Computed values

## Ti2MoSb (P4/mmm)
DFT-r2SCAN results
density of states within about 0.2 eV of the Fermi energy: 0.752 states/eV per atom
average Fermi velocity: 3.313 10⁵ m/s

## Ru2Ir3Co2(100) slab (C2/m), film thickness 4.3 Å
DFT-r2SCAN results
density of states within about 0.2 eV of the Fermi energy: 1.144 states/eV per atom
spin polarisation in the vicinity of the Fermi level: -5.74 %
largest local magnetic moment (spin contribution): 2.138 μ_B